DFT results

We ran MS0 on Y8FeGa2 (C2/m) and found that its density of states within about 0.4 eV of the Fermi energy is 0.832 states/eV per atom.

We ran r2SCAN on neutral Mg on the Cu site in MgCu2In (P63/mmc) (32 atoms per supercell) and found that its density of states within about 0.4 eV of the Fermi energy is 0.269 states/eV per atom.

When a Na-for-Ag substitution (site 1 of 2) in Ag3BiSe4 (I-42m) (1 in every 12 substituted) is calculated with r²SCAN+SOC, the density of states within about 0.4 eV of the Fermi energy is 0.510 states/eV per atom.

When a neutral Y vacancy in La3Y3ScSe8 (R-3m) (30-atom cell, from the pure elements) is calculated with AM05 (remark: doubtful: it includes the strain energy of another functional's geometry), the energy of formation is 2.06 eV.

We ran SCAN+rVV10 on the (11-20) In2Ga2AsSb3 surface (P3m1) (11.0 Å thick film) and found that its CBM depth below vacuum is 4.15 eV.

We ran DD-RSH-CAM on the neutral Ga vacancy (4-fold site) in ZnGa2O4 (Imma) (28 atoms per supercell) (remark: doubtful: the run may have ended in a false, metastable or unconverged electronic or spin state) and found that its calculated largest energy gap near the Fermi level is 1.989 eV, its calculated HOMO-LUMO gap is 0.000 eV and its largest local spin magnetic moment μ_spin is 0.775 Bohr magnetons.

When Li5Cu (Amm2) is calculated with AM05 (remark: doubtful: it includes the strain energy of another functional's geometry), the formation energy from the elements is 0.07 eV atom⁻¹.

When a Pb-for-Ag substitution (next to 5 Ag and 7 Al) in Ag4Al5 (C2/m) (1 in every 12 substituted) is calculated with r2SCAN, the density of states within about 0.4 eV of the Fermi energy is 0.302 states/eV per atom.